clean Ta(110) single-crystal surface, ordered monolayer of the amine C6H7N (R-NH2 → RNH2*, R = phenyl), 3.72 molecules per nm², 2 per cell
functional: r2SCAN+rVV10 on rev-vdW-DF2 geometries
remark: this kind of calculation missed its lab check; such changes were mostly too negative; a ring has leant over, and binds through its carbons
work function shift relative to the uncoated surface: -2.27 eV

bare w-ZnO(10-10), ordered monolayer of the carboxylic acid C12H24O3 (R-COOH → RCOO* + H*, R = 11-hydroxyundecyl, H* on a surface anion), 3.98 molecules per nm², 2 per cell
functional: rev-vdW-DF2
remark: this kind of calculation missed its lab check; such changes were mostly too negative
coating-induced work function change Δφ from the vacuum level shift under flat-band conditions: -1.26 eV

clean Pt(111) single-crystal surface, ordered monolayer of the carboxylic acid C9H18O2 (R-COOH → RCOO* + ½ H2, R = octyl), 3.75 molecules per nm², 1 per cell
functional: BEEF-vdW on rev-vdW-DF2 geometries
remark: this kind of calculation missed its lab check; such changes were mostly too negative
work function shift relative to the uncoated surface: -1.66 eV

bare tetragonal SrTiO3(001), SrO-ended, ordered monolayer of the amine C10H6F17N (R-NH2 → RNH2*, R = 1H,1H,2H,2H-perfluorodecyl), 1.65 molecules per nm², 1 per cell
functional: BEEF-vdW on rev-vdW-DF2 geometries
remark: this kind of calculation missed its lab check; such changes were mostly too negative
coating-induced work function change Δφ from the vacuum level shift under flat-band conditions: 0.08 eV

clean Rh(111) single-crystal surface, ordered monolayer of the carboxylic acid C11H5F17O2 (R-COOH → RCOO* + ½ H2, R = 1H,1H,2H,2H-perfluorodecyl), 3.22 molecules per nm², 2 per cell
functional: optB88-vdW on rev-vdW-DF2 geometries
remark: this kind of calculation missed its lab check; such changes were mostly too negative; noisy by about 0.05 eV
work function shift relative to the uncoated surface: 0.51 eV